Simulation summary

DFT (r2SCAN) gives chromium dinitride [P6_3/mmc] an average volume per atom of 7.8 Å3/atom. r2SCAN+rVV10 predicts that the (010) surface of BaBiO2Cl [Cmcm] has an IP of 6.02 eV. DFT (r2SCAN) predicts that GeSb3Se6 [R3] has a net spin moment of 0.00 μB per atom. DFT (r2SCAN) predicts that the (01-11) surface of Fe2Zn [P-3m1] has an O adsorption energy (r2SCAN) of -0.77 eV, a N adsorption energy (r2SCAN) of -0.32 eV and a nitrogen adsorption energy minus oxygen adsorption energy with the r2SCAN meta-GGA functional of 0.448 eV.